With scalar-relativistic r²SCAN, we obtain for the isolated neutral F–La diatomic system (lowest state identified, spin-unrestricted SCF) (remark: spin-contaminated, so the true ground state's may differ) a net number of unpaired electrons at 1.5 Å of 0.00 and a net number of unpaired electrons at 1.6 Å of 0.00. With scalar-relativistic r²SCAN, we obtain for the isolated neutral O–La diatomic system (lowest state identified, spin-unrestricted SCF) a net number of unpaired electrons at 0.6 Å of 1, a net number of unpaired electrons at 0.7 Å of 1, a net number of unpaired electrons at 0.8 Å of 1, a net number of unpaired electrons at 0.9 Å of 1, a net number of unpaired electrons at 1 Å of 1 and a net number of unpaired electrons at 1.1 Å of 1. With scalar-relativistic r²SCAN, we obtain for an isolated pair of neutral Sb and Bi atoms (lowest electronic state found, spin-unrestricted) a net number of unpaired electrons at 0.4 Å of 4, a net number of unpaired electrons at 0.45 Å of 2, a net number of unpaired electrons at 0.5 Å of 0.00, a net number of unpaired electrons at 0.6 Å of 4, a net number of unpaired electrons at 0.7 Å of 2 and a net number of unpaired electrons at 0.8 Å of 4. With scalar-relativistic r²SCAN, we obtain for an isolated pair of neutral Al and Sc atoms (lowest electronic state found, spin-unrestricted) a net number of unpaired electrons at 0.45 Å of 0.00, a net number of unpaired electrons at 0.5 Å of 0.00, a net number of unpaired electrons at 0.6 Å of 0.00, a net number of unpaired electrons at 0.7 Å of 0.00, a net number of unpaired electrons at 0.8 Å of 0.00 and a net number of unpaired electrons at 0.9 Å of 4. Calculations on the isolated neutral In–Te diatomic system (lowest state identified, spin-unrestricted SCF) with scalar-relativistic r²SCAN yield a net number of unpaired electrons at 2.4 Å of 1. Calculations on an isolated pair of neutral S and Xe atoms (lowest electronic state found, spin-unrestricted) with scalar-relativistic MP2 (remark: unlike r2SCAN's) yield a net number of unpaired electrons at 0.6 Å of 4. With scalar-relativistic CCSD(T), we obtain for the isolated neutral Re–Bi diatomic system (lowest state identified, spin-unrestricted SCF) (remark: less sure, as one determinant describes the pair poorly; unlike r2SCAN's) a net number of unpaired electrons at 0.45 Å of 2. Calculations on an isolated pair of neutral Ne and Mn atoms (lowest electronic state found, spin-unrestricted) with scalar-relativistic LDA (remark: unlike r2SCAN's) yield a net number of unpaired electrons at 0.3 Å of 1 and a net number of unpaired electrons at 0.45 Å of 1. With scalar-relativistic r²SCAN, we obtain for the isolated neutral Cd–Ba diatomic system (lowest state identified, spin-unrestricted SCF) a net number of unpaired electrons at 2.6 Å of 2, a net number of unpaired electrons at 2.8 Å of 2, a net number of unpaired electrons at 3 Å of 2 and a net number of unpaired electrons at 3.25 Å of 2. With scalar-relativistic ωB97M-V, we obtain for an isolated pair of neutral Sb and Hg atoms (lowest electronic state found, spin-unrestricted) (remark: unlike r2SCAN's) a net number of unpaired electrons at 2.4 Å of 1. Calculations on an isolated pair of neutral As and In atoms (lowest electronic state found, spin-unrestricted) with scalar-relativistic ωB97M-V (remark: unlike r2SCAN's) yield a net number of unpaired electrons at 0.4 Å of 2 and a net number of unpaired electrons at 0.5 Å of 0.00. With scalar-relativistic LDA, we obtain for the isolated neutral Ca–Te diatomic system (lowest state identified, spin-unrestricted SCF) (remark: unlike r2SCAN's) a net number of unpaired electrons at 0.35 Å of 0.00 and a net number of unpaired electrons at 1.4 Å of 0.00. Calculations on the isolated neutral Cs–Hf diatomic system (lowest state identified, spin-unrestricted SCF) with scalar-relativistic ωB97M-V (remark: unlike r2SCAN's) yield a net number of unpaired electrons at 0.5 Å of 3, a net number of unpaired electrons at 1.3 Å of 5 and a net number of unpaired electrons at 1.4 Å of 3. Calculations on the isolated neutral Rb–Pd diatomic system (lowest state identified, spin-unrestricted SCF) with scalar-relativistic r²SCAN (remark: spin-contaminated, so the true ground state's may differ) yield a net number of unpaired electrons at 0.4 Å of 1. Calculations on the isolated neutral O–Ca diatomic system (lowest state identified, spin-unrestricted SCF) with scalar-relativistic Hartree-Fock (remark: unlike r2SCAN's) yield a net number of unpaired electrons at 0.125 Å of 2, a net number of unpaired electrons at 0.15 Å of 2, a net number of unpaired electrons at 0.2 Å of 2, a net number of unpaired electrons at 0.25 Å of 2, a net number of unpaired electrons at 0.3 Å of 2 and a net number of unpaired electrons at 0.35 Å of 2. Calculations on the isolated neutral Sc–Lu diatomic system (lowest state identified, spin-unrestricted SCF) with scalar-relativistic Hartree-Fock (remark: unlike r2SCAN's) yield a net number of unpaired electrons at 0.35 Å of 4, a net number of unpaired electrons at 0.9 Å of 4, a net number of unpaired electrons at 1 Å of 2, a net number of unpaired electrons at 2.2 Å of 2 and a net number of unpaired electrons at 2.4 Å of 2. Calculations on the isolated neutral In–Hf diatomic system (lowest state identified, spin-unrestricted SCF) with scalar-relativistic PBE0 (remark: unlike r2SCAN's) yield a net number of unpaired electrons at 1.6 Å of 1. With scalar-relativistic Hartree-Fock, we obtain for the isolated neutral Si–Au diatomic system (lowest state identified, spin-unrestricted SCF) (remark: unlike r2SCAN's) a net number of unpaired electrons at 1.2 Å of 3 and a net number of unpaired electrons at 1.3 Å of 3. Calculations on the isolated neutral Ca–Cd diatomic system (lowest state identified, spin-unrestricted SCF) with scalar-relativistic r²SCAN yield a net number of unpaired electrons at 0.25 Å of 0.00, a net number of unpaired electrons at 0.3 Å of 0.00, a net number of unpaired electrons at 0.35 Å of 0.00, a net number of unpaired electrons at 0.4 Å of 0.00, a net number of unpaired electrons at 0.45 Å of 0.00 and a net number of unpaired electrons at 0.5 Å of 4. With scalar-relativistic r²SCAN, we obtain for the isolated neutral Rb–Re diatomic system (lowest state identified, spin-unrestricted SCF) (remark: spin-contaminated, so the true ground state's may differ) a net number of unpaired electrons at 1.6 Å of 0.00 and a net number of unpaired electrons at 1.8 Å of 0.00. With scalar-relativistic r²SCAN, we obtain for an isolated pair of neutral C and Re atoms (lowest electronic state found, spin-unrestricted) a net number of unpaired electrons at 0.5 Å of 1, a net number of unpaired electrons at 0.6 Å of 1, a net number of unpaired electrons at 0.7 Å of 1, a net number of unpaired electrons at 0.8 Å of 3, a net number of unpaired electrons at 1 Å of 3 and a net number of unpaired electrons at 1.1 Å of 3. With scalar-relativistic MP2, we obtain for an isolated pair of neutral Ni and Ru atoms (lowest electronic state found, spin-unrestricted) (remark: unlike r2SCAN's) a net number of unpaired electrons at 1.4 Å of 0.00, a net number of unpaired electrons at 1.5 Å of 0.00, a net number of unpaired electrons at 1.6 Å of 0.00 and a net number of unpaired electrons at 1.8 Å of 0.00. With scalar-relativistic r²SCAN, we obtain for an isolated pair of neutral C and Fe atoms (lowest electronic state found, spin-unrestricted) a net number of unpaired electrons at 0.9 Å of 2, a net number of unpaired electrons at 1 Å of 2, a net number of unpaired electrons at 1.1 Å of 2, a net number of unpaired electrons at 1.2 Å of 2, a net number of unpaired electrons at 1.3 Å of 2 and a net number of unpaired electrons at 1.4 Å of 2. With scalar-relativistic r²SCAN, we obtain for an isolated pair of neutral S and Ir atoms (lowest electronic state found, spin-unrestricted) a net number of unpaired electrons at 1.3 Å of 1, a net number of unpaired electrons at 1.4 Å of 1, a net number of unpaired electrons at 1.5 Å of 1, a net number of unpaired electrons at 1.6 Å of 1, a net number of unpaired electrons at 1.8 Å of 3 and a net number of unpaired electrons at 2 Å of 3.